Formula	Space group	Case	Theory	Remark	Result
C₆H₃N₂SBr	No. 2	vacant C site (Va_C), Wyckoff 2i, x = 0.19, y = 0.26, z = 0.09, at equilibrium with the decomposition phases	r²SCAN+rVV10 with HSE06 band edges	further charges may be stable	E_form (EF at midgap) 0.45 eV
SrLa₃MgAlO₈	No. 38	(1 1 0) slab, SrLa₃MgAlO₈-terminated, with SrLa₃MgAlO₈ beneath	DFT-r2SCAN	-	surface relaxation Δz of the outer Al atoms (relative to the slab center, outward positive) -0.09 Å; surface relaxation Δz of the outer Sr atoms (relative to the slab center, outward positive) -0.15 Å; surface relaxation Δz of the outer Mg atoms (relative to the slab center, outward positive) 0.08 Å
Mg5In6Sn	Immm	(011) surface, ending in In over Mg and In	DFT-r2SCAN	-	electron work function 3.9 eV
chromium tantalum selenide CrTa₂Se₆	No. 12	(1 0 1̄) slab, terminated by half a layer of Se, with Se, Ta, half a layer of Se and Cr beneath	r²SCAN+rVV10	-	electron work function 5.0 eV